[RPBE ΔSCF on r²SCAN+rVV10 geometries] clean NiAl(110) surface, surface Al atom (bonded to 6 Ni and 2 Al, and to O of the adsorbate; 0.2 Å above the adsorbate-free surface's top heavy atom) beside reacted MoOCl4 (split into Cl3MoO (on Al and Ni) and Cl (on Al and Ni)), coverage 1.08 per nm² (remark: its lab check passed, but had no case like this; its calibration, in a metal, may not carry over; other products may be lower): Al 2p3/2 binding energy (referenced to the Fermi level, calibrated to one measured line) = 72.97 eV
[PBEsol ΔSCF on r²SCAN+rVV10 geometries] clean AlN(10-10) surface, surface Al atom (bonded to 3 N, and to C of the adsorbate; 0.2 Å above the adsorbate-free surface's top heavy atom) beside reacted AlMe2Cl (split into CH3AlCl (on Al and N) and CH3 (on Al)), coverage 1.08 per nm² (remark: its lab check passed, but had no case like this; its calibration, in a metal, may not carry over; other products may be lower): E_B(Al 2p3/2) (adsorbate-free surface E_vac = 0, calibrated to one experimental line) = 77.54 eV
[HSE06 ΔSCF on r²SCAN+rVV10 geometries] amorphous Al2O3 bearing 7.2 OH groups per square nanometer, surface Al atom (bonded to 5 O, and to N of the adsorbate; 1.9 Å below the adsorbate-free surface's top heavy atom) beside intact adsorbed pyridine, coverage 0.90 per nm² (remark: one small patch, and a learned potential made the glass; the surface is metastable, as it has a lower form; its calibration, in a metal, may not carry over): E_B(Al 2p3/2) (adsorbate-free surface E_vac = 0, calibrated to one experimental line) = 79.65 eV
[PBEsol ΔSCF on r²SCAN+rVV10 geometries] clean RuAl(110) surface, surface Al atom (bonded to 6 Ru and 3 Al, and to Ti of the adsorbate; 0.2 Å below the adsorbate-free surface's top heavy atom; one of 2 alike) beside intact adsorbed TiI4, coverage 1.00 per nm² (remark: its lab check passed, but had no case like this; partly dissociated, with a bond stretched by over 18%; its calibration, in a metal, may not carry over; at best metastable, as a reacted form is lower): Al 2p3/2 binding energy (referenced to the Fermi level, calibrated to one measured line) = 71.62 eV
[HSE06 ΔSCF on r²SCAN+rVV10 geometries] hydroxylated monoclinic HfO2(-111), with 2.3 terminal OH and 2.3 bridging OH per nm², Al atom (bonded to 3 C, and to O of the surface) of intact adsorbed AlEt3, coverage 0.76 per nm² (remark: its lab check passed, but had no case like this; its calibration, in a metal, may not carry over; a bond of the surface opens): E_B(Al 2p3/2) (adsorbate-free surface E_vac = 0, calibrated to one experimental line) = 77.27 eV
[PBEsol ΔSCF on r²SCAN+rVV10 geometries] pristine aluminum (111) substrate, surface Al atom (bonded to 9 Al, and to Cl and Mo of the adsorbate; 0.1 Å above the adsorbate-free surface's top heavy atom) beside the adsorbed product of the step MoOCl4 → MoOCl3* + Cl*, coverage 0.91 per nm² (remark: its lab check passed, but had no case like this; the product may have lower forms): Al 2p3/2 binding energy (referenced to the Fermi level, calibrated to one measured line) = 72.86 eV, Al 2p3/2 chemical shift referenced to the substrate's own Al 2p3/2 line = 0.21 eV
[r²SCAN ΔSCF on r²SCAN+rVV10 geometries] amorphous InGaZnO4 with 6.9 OH per nm², Al atom (in AlClHO; bonded to O and Cl, and to 2 O of the surface) of the adsorbed product of the step O-AlMeCl* + H2O → O-AlCl(OH)* + CH4 (earlier: AlMe2Cl monomer binds at O-H and loses Me as CH4), coverage 0.86 per nm² (remark: its lab check passed, but had no case like this; one small patch, and a learned potential made the glass; the surface is metastable, as it has a lower form; its calibration, in a metal, may not carry over; the product may have lower forms): E_B(Al 2p3/2) (adsorbate-free surface E_vac = 0, calibrated to one experimental line) = 79.24 eV
[HSE06 ΔSCF on r²SCAN+rVV10 geometries] amorphous SiO2 with 4.1 OH per nm², Al atom (in AlCl; bonded to Cl, and to 3 O of the surface) of the adsorbed product of the step O-H* + O-AlMeCl* → (O)2AlCl* + CH4 (earlier: AlMe2Cl monomer binds at O-H and loses Me as CH4), coverage 0.69 per nm² (remark: its lab check passed, but had no case like this; one small patch, and a learned potential made the glass; the surface is metastable, as it has a lower form; its calibration, in a metal, may not carry over; the product may have lower forms): E_B(Al 2p3/2) (adsorbate-free surface E_vac = 0, calibrated to one experimental line) = 80.94 eV